DFT results

DFT-LDA predicts that trigonal NaLiZnO2 (space group P3m1) (under uniaxial strain of -3.6% in the [0001] direction) has an orientationally averaged effective hole mass (harmonic average) of 0.946 m0, an E_strained − E_unstrained of 5.351 meV per atom and a uniaxial normal stress (compression negative) of -4.155 GPa. rVV10 predicts that C5H4N2O3S2 (space group P-1) (-3.6% biaxial strain in the (001) plane, other dimensions held) (remark: doubtful) has an orientationally averaged effective hole mass (harmonic average) of 1.694 m0. r2SCAN meta-GGA predicts that orthorhombic ordered Hf0.5Ti0.5O2 (space group Pmmn) (remark: doubtful) has an orientationally averaged effective hole mass (harmonic average) of 1.219 m0. GAM gives orthorhombic ordered Mg0.5Hg0.5S0.75Se0.25 (space group Cmm2) an orientationally averaged effective hole mass (harmonic average) of 0.381 m0, a Voigt–Reuss–Hill shear modulus of 18.12 GPa, a Young's modulus (Voigt–Reuss–Hill average) of 47.91 GPa, a polycrystalline Poisson's ratio ν (Hill average) of 0.322 and a polycrystalline longitudinal sound velocity of 3.754 km s⁻¹. r²SCAN+D3(BJ) gives triclinic ordered AgZnAl0.5Ga0.5Se3 (space group P1) (under uniaxial strain of -4.5% in the [010] direction) an orientationally averaged effective hole mass (harmonic average) of 0.836 m0, an E_strained − E_unstrained of 9.137 meV per atom and a uniaxial normal stress (compression negative) of -2.591 GPa. rev-vdW-DF2 gives monoclinic KHCl2 (space group P21/m) an orientationally averaged effective hole mass (harmonic average) of 2.118 m0, a Voigt–Reuss–Hill shear modulus of 5.45 GPa, a Young's modulus (Voigt–Reuss–Hill average) of 13.75 GPa and a polycrystalline Poisson's ratio ν (Hill average) of 0.261. LAK predicts that monoclinic C10H4F3NO2S (space group P21/c) (P = 4 GPa) (remark: doubtful) has an orientationally averaged effective hole mass (harmonic average) of 4.079 m0. DFT-LDA predicts that monoclinic In5GaSe6 (space group Cm) has an orientationally averaged effective hole mass (harmonic average) of 0.125 m0. DFT (PBEsol) predicts that orthorhombic Sc2PSbO8 (space group Cmmm) has an orientationally averaged effective hole mass (harmonic average) of 1.975 m0, a Voigt–Reuss–Hill shear modulus of 107.4 GPa, a Young's modulus (Voigt–Reuss–Hill average) of 274.4 GPa, a polycrystalline Poisson's ratio ν (Hill average) of 0.277 and a polycrystalline longitudinal sound velocity of 8.509 km s⁻¹. r²SCAN+D3(BJ) predicts that C26H18Se2 (space group P-1) (remark: doubtful: the cell isn't fully relaxed) has an orientationally averaged effective hole mass (harmonic average) of 3.913 m0. BLYP+U predicts that tetragonal LuSb2O4Cl (space group P4/mmm) has an orientationally averaged effective hole mass (harmonic average) of 1.046 m0. TASK predicts that tetragonal KSrAs (space group P4/nmm) (cell parameters taken from KSrSb) has an orientationally averaged effective hole mass (harmonic average) of 1.681 m0 and a median optical transition energy of 5.053 eV. PBEsol+D3(BJ) predicts that CsNaBr2 (space group P4/nmm) (on the lattice of CsAgBr2) has an orientationally averaged effective hole mass (harmonic average) of 0.996 m0. GLLB-SC gives tetragonal ordered Mg0.5Cd0.25Hg0.25Te (space group I-4) (+3% biaxial strain parallel to (001), zero out-of-plane strain) an orientationally averaged effective hole mass (harmonic average) of 0.372 m0. DFT (PBEsol) predicts that Li2MgBr4 (space group Cmmm) (remark: doubtful) has an orientationally averaged effective hole mass (harmonic average) of 0.875 m0. DFT (PBEsol) gives monoclinic ZrSnPt2S8 (space group C2/m) (cell parameters taken from TiSnPt2S8) an orientationally averaged effective hole mass (harmonic average) of 0.679 m0.